crystal & system & functional & remark & result \\
\hline
tungsten substituting for indium together with added hydrogen near the amorphous Al$_2$O$_3$/amorphous In$_3$GaZn$_2$O$_8$ interface & 6.5 Å deep in a-In$_3$GaZn$_2$O$_8$, measured from interface 1 & DFT (r2SCAN) & one site in one model; not checked against measurements & passivation reaction energy (negative if exothermic) exchanging atoms with H2 molecules (Fermi level at mid-gap of amorphous In3GaZn2O8) -0.76 eV \\
a Ga vacancy with added 2 H near the interface of amorphous HfO2 on amorphous InGa3Zn2O8 & 3.0 Å into the amorphous InGa3Zn2O8 from interface 1 & DFT (r2SCAN) & one site in one model; includes a wider rearrangement of the stack; the passivant doesn't stay bonded at the defect; an unsure charge correction; not checked against measurements & passivation reaction energy (negative if exothermic) exchanging atoms with H2 molecules (Fermi level at mid-gap of amorphous InGa3Zn2O8) -3.61 eV \\
aluminum substituting for indium together with added hydrogen near the amorphous HfO$_2$/amorphous In$_2$O$_3$ interface & 0.3 Å deep in a-In$_2$O$_3$, measured from interface 1 & HISS & one site in one model; not checked against measurements & passivation reaction energy (negative if exothermic) exchanging atoms with H2 molecules (Fermi level at mid-gap of amorphous In2O3) -2.36 eV \\
V_O + 2 H near the a-SiO$_2$/a-InGaZnO$_4$ interface & 0.3 Å deep in a-SiO$_2$, measured from interface 1 & hybrid DFT (HSE06) & one site in one model; a nearby site is lower; a lower state of another sort isn't counted; the passivant doesn't stay bonded at the defect; its depth differs with its charge; not checked against measurements & passivation reaction energy (negative if exothermic) exchanging atoms with H2 molecules (Fermi level at mid-gap of amorphous InGaZnO4) -2.40 eV \\
N dangling bond (backed by two Si) with added H near the interface of SiO2 on Si3N4 (model 2) & 0.9 Å deep in a-Si$_3$N$_4$, measured from interface 2 & hybrid DFT (HSE06) & one site in one model; a lower structure may be missing; not checked against measurements & passivation reaction energy (negative if exothermic) exchanging atoms with H2 molecules (Fermi level at mid-gap of amorphous Si3N4) -1.39 eV \\
Si₂N dangling-bond center near the Si(001)–Si$_3$N$_4$ interface after H addition & 3.4 Å deep in a-Si$_3$N$_4$, measured from interface 1 & hybrid DFT (HSE06) & one site in one model; a lower structure may be missing; not checked against measurements & passivation reaction energy (negative if exothermic) exchanging atoms with H2 molecules (Fermi level at mid-gap of Si) -1.39 eV \\
aluminum substituting for zinc together with added hydrogen near the amorphous HfO$_2$/amorphous InGaZn$_4$O$_7$ interface & 2.3 Å deep in a-InGaZn$_4$O$_7$, measured from interface 1 & DFT (r2SCAN) & one site in one model; not checked against measurements & passivation reaction energy (negative if exothermic) exchanging atoms with H2 molecules (Fermi level at mid-gap of amorphous InGaZn4O7) -1.15 eV \\
N dangling bond (backed by two Si) with added H near the interface of nitrided SiO2 on Si(110) & 0.2 Å from interface 2 on the Si side & hybrid DFT (HSE06) & one site in one model; the defect moves or rebonds away from this site; a lower structure may be missing; this method missed its lab check & passivation reaction energy (negative if exothermic) exchanging atoms with H2 molecules (Fermi level at mid-gap of Si) -1.12 eV \\